{"compound": "monoclinic Na₂ZnFeF₆", "space_group": "C2/m", "system": "1/1 superlattice", "method": "GGA-PBEsol", "average distance from Zn to its 6 nearest neighbors [Å]": 2.042, "average distance from Fe to its 6 nearest neighbors [Å]": 2.073}